Simulation summary

solid Ni(C12H28NP2SeTe)2 (C12H28NP2SeTe has SMILES CC(C)P(=[Se])(N=P([Te-])(C(C)C)C(C)C)C(C)C) (1 formula unit per primitive cell of the P$\bar{1}$ molecular crystal) was studied in r2SCAN-D4//rev-vdW-DF2 (remark: the same calculation in rev-vdW-DF2 missed its lab check on differences between like compounds), where its energy of sublimation in the static-lattice approximation equals 194.0 kJ mol⁻¹, its heat of sublimation at 298 K equals 192.2 kJ mol⁻¹ and its dispersion component (D4) of the static energy of sublimation equals 138.6 kJ mol⁻¹.

Within rev-vdW-DF2, solid Hf(C5H4SiMe3)(C7H7) (C5H4SiMe3 has SMILES C[Si](C)(C)c1cc[cH-]c1, C7H7 has SMILES C1=CC=C[CH-]C=C1) (molecular solid, P21/c, 4 f.u. per primitive cell, assumed isostructural with the zirconium analogue) (remark: this method missed its lab check on differences between like compounds; this functional's sublimation energies depend on the pseudopotentials) is found to have an energy of sublimation in the static-lattice approximation of 118.9 kJ mol⁻¹, a heat of sublimation at 298 K of 113.3 kJ mol⁻¹, a cohesive energy of the crystal relative to unrelaxed molecules of 122.0 kJ mol⁻¹ and a monomer relaxation energy E(optimized) − E(crystal geometry) of -3.1 kJ mol⁻¹.

Within PBE0-D4//rev-vdW-DF2, solid In(C5H10NOS)3 (C5H10NOS has SMILES CCN(CC)C(=O)[S-]) (molecular crystal, space group P-1, 2 formula units per primitive cell) (remark: the same calculation in rev-vdW-DF2 missed its lab check on differences between like compounds) is found to have an energy of sublimation in the static-lattice approximation of 169.4 kJ mol⁻¹, a heat of sublimation at 298 K of 165.0 kJ mol⁻¹ and a dispersion component (D4) of the static energy of sublimation of 169.5 kJ mol⁻¹.

Within r2SCAN-D4//rev-vdW-DF2, solid Ti(C4H10Se)2Cl4 (C4H10Se has SMILES CC[Se]CC) (P21/c phase, molecular solid, 4 formula units in each primitive cell) (remark: the same calculation in rev-vdW-DF2 missed its lab check on differences between like compounds) is found to have an energy of sublimation in the static-lattice approximation of 118.2 kJ mol⁻¹, a heat of sublimation at 298 K (approximated as static energy − 2RT) of 113.2 kJ mol⁻¹ and a dispersion component (D4) of the static energy of sublimation of 68.4 kJ mol⁻¹.